DFT results

Mn$_3$P$_4$RuTi (space group P2$_1$/m)
functional: r2SCAN+rVV10
V/N: 14.1 A^3/atom

Ca$_2$O$_8$P$_2$Pd (space group C2/m)
functional: HSE
theoretical bandgap: 3.68 eV

L10 NiPd, (100) surface
functional: GGA-PBEsol
electron work function: 4.89 eV

LiCa4Ni3N4 (space group Pccm), double counting: fixed, bands: r2scan, kelvin: 600
functional: r2SCAN+DMFT at 600 K with a fixed double counting
magnetic-ion character at the poorer band edge in DMFT, set to 0 if gapless or if a wide band determines the gap: 0.00 %

KO$_3$Os (space group R$\bar{3}$)
functional: r²SCAN
calculated density: 6.21 g/cm³
energy relative to the most stable decomposition products: 74 meV atom⁻¹
E$_{coh}$ per atom: 4.90 eV atom⁻¹

AgGa$_2$Pd (space group Amm2)
functional: r²SCAN
V/N: 16.3 A^3/atom

As$_3$La$_2$LiRh$_4$ (space group P$\bar{4}$m2), (112) surface
functional: r²SCAN
electron work function: 3.53 eV

AgCrS2 (space group P63mc)
functional: r²SCAN
calculated density: 5.06 g/cm³
energy relative to the most stable decomposition products: 28 meV atom⁻¹
E$_{coh}$ per atom: 3.78 eV atom⁻¹